Simulation summary

Calculations on orthorhombic Ta₂PtPd in Cmmm (ε_biax = +1.5% in the (001) plane) with BLYP yield a lowest zone-center optical phonon frequency (negative if imaginary) of 45.95 1/cm.
With SevenNet-l3i5 (machine-learned potential), we obtain for rhombohedral Zn₃Mg₂STe₄ in R3m (at the lattice parameters of Cd₃Mg₂STe₄) a lowest zone-center optical phonon frequency (negative if imaginary) of -61.16 1/cm.
With PET-OMAD-S (machine-learned potential), we obtain for trigonal Cd₃Zn₃S₂Te₄ in P3m1 (+1.12% [1-100]/[0001] shear strain) a lowest zone-center optical phonon frequency (negative if imaginary) of 21.33 1/cm.
Calculations on monoclinic KH₂I in P2₁/m with rVV10 yield a lowest zone-center optical phonon frequency (negative if imaginary) of -219.5 1/cm.
Calculations on trigonal SrMgCu₂Cd₂ in P-3m1 with PET-OMAD-S (machine-learned potential) yield a lowest zone-center optical phonon frequency (negative if imaginary) of 61.10 1/cm.
Calculations on tetragonal BaAu₂Sn₂ in I4/mmm (at the lattice parameters of BaAu₂Ga₂) with HSE12s yield a lowest zone-center optical phonon frequency (negative if imaginary) of 51.31 1/cm.
With PET-OMat-S (machine-learned potential), we obtain for hexagonal BaAgBi in P6₃/mmc a lowest zone-center optical phonon frequency (negative if imaginary) of 20.83 1/cm.
With r2SCAN meta-GGA, we obtain for ScSnTe in P4/nmm (+0.5% biaxial strain in the (001) plane) a lowest zone-center optical phonon frequency (negative if imaginary) of 40.67 1/cm.
With PET-OMAD-S+D3(BJ) (machine-learned potential), we obtain for monoclinic H₄SnP₂F₂ in C2/m (biaxially strained by -3% in the (001) plane, cell otherwise fixed) a lowest zone-center optical phonon frequency (negative if imaginary) of 38.48 1/cm.
With PET-OMat-S (machine-learned potential), we obtain for rhombohedral SrGeS₂ in R-3m a lowest zone-center optical phonon frequency (negative if imaginary) of -40.55 1/cm.
Calculations on hexagonal KBeSb in P-6m2 with vdW-DF2 yield a lowest zone-center optical phonon frequency (negative if imaginary) of 88.32 1/cm.
Calculations on trigonal HfSn₃S₄Se₄ in P3m1 with r²SCAN+D3(BJ) yield a lowest zone-center optical phonon frequency (negative if imaginary) of 56.81 1/cm.
With DFT (PBEsol), we obtain for tetragonal MnPb₂ in I4/mcm (+1.5% [110]/[001] shear strain) a lowest zone-center optical phonon frequency (negative if imaginary) of 52.25 1/cm.
With DFT (PBEsol), we obtain for trigonal HfZr₄VN₆ in P3m1 (remark: not the ground state; doubtful) a lowest zone-center optical phonon frequency (negative if imaginary) of 87.45 1/cm.
Calculations on RuCuAl in P4/nmm with PET-MAD-S 1.6 (machine-learned potential) yield a lowest zone-center optical phonon frequency (negative if imaginary) of 123.3 1/cm.
With rVV10, we obtain for monoclinic SnH₄ in C2/c (P = 8 GPa) a lowest zone-center optical phonon frequency (negative if imaginary) of 60.90 1/cm.
With HSE06 hybrid DFT, we obtain for tetragonal InAlGe₂ in P4/mmm (at the lattice parameters of InAlSn₂) (remark: doubtful: it relaxed to a cell whose proportions differ from the given one's by over 8%) a lowest zone-center optical phonon frequency (negative if imaginary) of -27.95 1/cm.
With r2SCAN meta-GGA, we obtain for HfAg2 in P6/mmm (remark: doubtful) a lowest zone-center optical phonon frequency (negative if imaginary) of 54.26 1/cm.
Calculations on VRuCo2 in P4/mmm with MACE-MPA-0 (machine-learned potential) yield a lowest zone-center optical phonon frequency (negative if imaginary) of 157.2 1/cm.
Calculations on orthorhombic H₅NI₂ in Imm2 with PET-MAD-S 1.6+D3(BJ) (machine-learned potential) yield a lowest zone-center optical phonon frequency (negative if imaginary) of 30.43 1/cm.
With DFT (PBEsol), we obtain for CdHg4Se5 in I-4 a lowest zone-center optical phonon frequency (negative if imaginary) of 24.18 1/cm.
With DFT (PBEsol), we obtain for CsTlIn2Br4 in P2/m a lowest zone-center optical phonon frequency (negative if imaginary) of -32.10 1/cm, an orientationally averaged electronic relative permittivity εr,∞ of 4.764 and a n∞ (orientational average) of 2.183.
With DFT (PBEsol), we obtain for tetragonal KNaLiVTe₄ in I-4 a lowest zone-center optical phonon frequency (negative if imaginary) of 28.82 1/cm.
With DFT (PBEsol), we obtain for rhombohedral CdIn₄Sb₄S in R3m a lowest zone-center optical phonon frequency (negative if imaginary) of 23.79 1/cm, a direction-averaged lattice contribution to the thermal conductivity at 300 K of 4.187 W/(m K), a phonon thermal conductivity κph in the plane normal to c at 300 K of 4.392 W/(m K) and an average lattice thermal conductivity of the isotopically pure crystal at 300 K of 4.202 W/(m K).